{"compound": "monoclinic O6 Si2 Zr1", "space_group": "C2/c", "method": "hybrid DFT (HSE06)", "computed VBM–CBM gap [eV]": 5.88}
{"compound": "monoclinic yttrium oxide", "space_group": "C2/m", "measured": "Y2O3 (Ia-3): band gap = 5.6 eV (approximate value)", "method": "hybrid DFT (HSE06)", "computed minimum vertical gap between the valence and conduction bands [eV]": 5.83}